DFT results

Calculations on the (010) surface of NiSb2 (Pnnm) (6.4 Å film) with DFT-PBE yield an average nearest-neighbor distance of 2.517 Å, an extent of the slab's atomic coordinates along the surface normal of 4.790 Å and a separation of the closest pair of atoms of 2.508 Å. Calculations on monoclinic NaOH with DFT-r2SCAN (remark: doubtful: it includes the strain energy of another functional's geometry) yield a heat of formation of -1.46 eV atom⁻¹. When NaOH (α, Cmcm) is measured, the formation enthalpy is -426.6 kJ/mol (298 K). Calculations on the (11-20) surface plane of ilmenite-type MgGeO3 (film 4.9 angstroms in thickness) with DFT-PBE yield an electron affinity (EA) of 4.01 eV. With PBE+D3(BJ), we obtain for GaAlSb2 (Cm) a directional harmonic mean hole mass ⟨1/m_h*⟩⁻¹ of 0.103 m_e. With PET-OMAD-S (machine-learned potential), we obtain for Al3GaInB3N8 (Pm, no. 6) (remark: doubtful: the cell and its end members may not have kept one structure) a Ga2Al3B3N8–In2Al3B3N8 mixing energy (Pm endmembers as reference) of 13.56 meV per atom. With DFT (LDA), we obtain for the (010) surface plane of NiCoGeSi (Pmc2_1, no. 26) (film 5.8 angstroms in thickness) a computed energy gap of 0.00 eV. Calculations on a (110) film of HfZrZn (about 9 Å thick, with Cd for the outermost Zn) with DFT-PBEsol yield a N(E) within ~0.2 eV of E_F of 0.934 states/eV per atom. With rVV10, we obtain for an In_Ge center (site 4 of 8) in Ge4Si3 (Cm, no. 8) (site fraction 1/24) (remark: doubtful: it includes the strain energy of another functional's geometry) an energy of substitution of 0.94 eV. Calculations on HfSi4C5 (I-4, no. 82) with DFT-r2SCAN yield a unit cell dimension a of 7.076 Å, a length of lattice vector c of 4.524 Å, a D_calc of 5.144 g cm⁻³, an average nearest-neighbor distance of 1.916 Å and a separation of the closest pair of atoms of 1.886 Å. Calculations on a neutral Pb-on-S antisite in SnPbSSe (R3m) (28-atom cell) with DFT-PBEsol yield a computed E_gap (HOMO-LUMO) of 0.000 eV. With DFT-PBEsol, we obtain for A15 Nb3Ga (Pm-3n) a N(E) within ~0.4 eV of E_F of 1.282 states/eV per atom. Calculations on Fe (Fm-3m, no. 225) with DFT-PBEsol (remark: doubtful) yield a magnetization M of 0.00 μ_B/atom. Experiment gives Fe (phase not stated) a saturation moment per atom of 2.2 μB (300 K, bulk value).